Au₃Li₄NbO₈ (C2/m, No. 12)
functional: PBEsol
first-shell ⟨d⟩ at the Au site: 2.226 Å